r2SCAN shifted to the HSE06 gap run on Ru2MnRbO8 (P-1) finished: long-wavelength index of refraction = 2.54, high-frequency relative permittivity = 6.47, index of refraction at 589 nm = 3.86, static electronic birefringence = 0.499, refractive-index anisotropy at 589 nm = 2.252, photon energy at which the direct absorption coefficient reaches 1 μm⁻¹ = 1.90 eV
r2SCAN+U shifted to the HSE06 gap run on CrAcO4 (I41/amd) finished: long-wavelength index of refraction = 1.98, high-frequency relative permittivity = 3.91, index of refraction at 589 nm = 2.04, static electronic birefringence = 0.134, refractive-index anisotropy at 589 nm = 0.124, photon energy at which the direct absorption coefficient reaches 1 μm⁻¹ = 2.37 eV